Calculated properties

Crystal	Space group	Method	Volume [Å³ per atom]
ScRh4Si2	P4_2/mnm, no. 136	r2SCAN meta-GGA	14.8